rev-vdW-DF2 run on Si6GeC3Sn2 in Cm (remark: doubtful: the cell and its end members may not have kept one structure) finished: E_mix (ref. Si₃Ge₂Sn and Si₃C₂Sn, both Cm) = -61.33 meV per atom